First-principles data

* tetragonal Zr<sub>4</sub>Sn<sub>4</sub>Fe<sub>2</sub>CoNi (space group P4, no. 75): PET-OMat-S (machine-learned potential) volume 18 Å³ per atom
* monoclinic PdAuBi<sub>4</sub> (space group P2<sub>1</sub>/c, no. 14): r2SCAN meta-GGA volume 27 Å³ per atom